Task: estimate the r2SCAN+rVV10 result for Bi2 Ge1 Te4 in R-3m, rhombohedral (under biaxial strain of +1% in the (10-10) plane).
Answer: hole mass (harmonic mean over directions) 0.220 m_e, energy relative to the unstrained cell 1.180 meV/atom and mean in-plane stress, positive in tension 0.577 GPa

Q: What does SG4 give for Bi2 In5 P2 Sb1 in C2, monoclinic?
A: The volume is 32 Å³/atom.